## ordered Ba2As0.5P0.5 in P4/mmm, (101)-oriented surface, 8.8 Å slab
HSE06 results
electron affinity: 1.70 eV

## Al1 Mo2 W3 in Cm
HISS results
computed band gap: 0.00 eV

## C1 La5 S4 in I4/m, (110)-oriented surface, 19.3 Å slab
r²SCAN results
work function: 2.28 eV

## Ag1 In1 Mg2 Se4 in I-42m, Au-on-Mg substitution, 25% Au doping
r²SCAN results
lattice constant a: 6.094 Å
lattice constant c: 11.65 Å
mean distance from the doped site to its 4 nearest neighbours: 2.588 Å
change in volume per atom: -0.436 %

## Co1 Pt2 Rh1 in R-3m, (11-20)-oriented surface, 5.4 Å slab
HSE06 results
density of states within about 0.2 eV of the Fermi level: 0.360 states/eV per atom
spin polarisation near the Fermi level: -50.55 %
largest spin moment on one atom: 2.454 μB

## Pt2Pd2Sn in C2/m, (100) surface, 9.4 Å film
r²SCAN+SOC results
work function: 4.82 eV

## Zr4IrGa in P4/mcc
r²SCAN results
lattice constant a: 6.620 Å
lattice constant c: 5.591 Å

## C3 Hf1 Mo1 Ta2 in R3m, (11-20)-oriented surface, 4.7 Å slab
r²SCAN results
density of states within about 0.2 eV of the Fermi level: 0.475 states/eV per atom

## L21 HfCu2Al, neutral vacant Al site, 32 atoms per supercell, pure elements as reference
PBEsol results
formation energy: 3.08 eV

## Al2 As2 In1 Sb1 in P3m1
BLYP results
computed gap between filled and empty levels: 0.000 eV

## Ag7 Au4 Sb1 in C2/m, neutral Ag interstitial, 36 atoms/cell
r²SCAN results
largest shift of a host atom: 1.428 Å

## Nb2 S8 Sn1 Zr1 in P2/m, neutral Nb interstitial, 24 atoms/cell
r²SCAN+D3(BJ) results
largest shift of a host atom: 0.116 Å

## Li4H16AsP3C4O12 in P1
r²SCAN+D3(BJ) results
mean electron effective mass: 0.66 electron masses

## Ba2TaS2Se2 in I4/mmm, (100) surface, 11.9 Å film
r²SCAN results
density of states within about 0.2 eV of the Fermi level: 0.420 states/eV per atom

## Ga2GeTe in I-42d, (110) surface, 8.4 Å film
WC results
electron affinity: 3.91 eV

## Ca2Cu4SiGe in P-3m1
HSE06 results
computed band gap: 0.00 eV

## SrCaN4 in C2, Lu substituting for Sr, 1 in 4
r²SCAN results
density of states within about 0.4 eV of the Fermi level: 0.428 states/eV per atom

## H1 O2 Rb1 S1 in C2/m, F-on-O substitution (site 2 of 3), on 1 of 16 sublattice sites
mBEEF results
net spin moment of the cell: 1.001 μB
largest spin moment on one atom: 0.228 μB

## C3 O1 Ti4 in Cmmm, Ge-on-C substitution (site 2 of 2), on 1 of 12 sublattice sites
LDA results
density of states within about 0.4 eV of the Fermi level: 0.360 states/eV per atom

## Ca1 P2 Pd2 in P2/m, neutral interstitial B atom, 30 atoms/cell
MS1 results
density of states within about 0.4 eV of the Fermi level: 0.299 states/eV per atom

## Mo3GeSi5 in Imm2
PBEsol results
volume: 13.5 Å³ per atom

## Al1 Co5 in P-62m
HSE06 results
remark: doubtful: the cells may be in different spin or electronic states, so their differences needn't come from the stated change
net magnetic moment: 1.48 μB per atom

## InGaS2 in C2/c
PBEsol results
remark: doubtful
mean distance to the nearest neighbour: 2.469 Å
mean distance from Ga to its 4 nearest neighbours: 2.316 Å

## Nb2W2Mo3 in C2/m, (100) surface, 9.9 Å film
PET-OMat-S (machine-learned potential) results
surface energy: 2.93 J/m²

## dicobalt triselenide (Co2Se3), (0001)-oriented slab, approximately 10 Å thick
PBEsol results
lattice constant a: 5.969 Å

## ordered Mg0.25Cd0.25Zn0.5O in P-42m, Al-on-Mg substitution, on 1 of 4 sublattice sites
LDA results
remark: doubtful: it includes the strain energy of another functional's geometry
substitution energy: -0.87 eV

## NiAs-type SnCu in P63/mmc, Sb-on-Sn substitution, on 1 of 16 sublattice sites
HSE06 results
substitution energy: 0.04 eV

## Mo2Al in P-3m1, (10-11) surface, 8.8 Å film
v2-sregTM results
density of states within about 0.2 eV of the Fermi level: 0.684 states/eV per atom

## Al2 Ti1 in P63/mmc, (10-10)-oriented surface, 4.4 Å slab
r²SCAN+rVV10 results
density of states within about 0.2 eV of the Fermi level: 0.899 states/eV per atom

## Ba1 Ge4 Pd6 in P-6m2
PBEsol+SOC results
density of states within about 0.4 eV of the Fermi level: 0.444 states/eV per atom

## Fe2 Zr1 in I41/amd, Sc-on-Zr substitution, (001)-oriented, in-plane biaxial strain of -1.5%, 1 of 8 sites doped
PBEsol results
lattice constant a: 4.818 Å
lattice constant c: 7.016 Å
mean distance from the doped site to its 16 nearest neighbours: 2.878 Å
change in volume per atom: -0.257 %

## KIO3 in R3
HISS results
computed widest gap near the Fermi level: 5.035 eV
computed gap between filled and empty levels: 5.035 eV
observed: KIO3 (P1): optical gap = 4.02 eV (single crystal, 298 K, optical absorption edge)